Calculated properties

1. ordered CdTe0.25S0.75 [Pm-3m, #221]: PET-OMat-S (machine-learned potential) (remark: doubtful: the cell and its end members may not have kept one structure) mixing energy relative to CdTe and CdS in the Fm-3m structure 77.21 meV atom⁻¹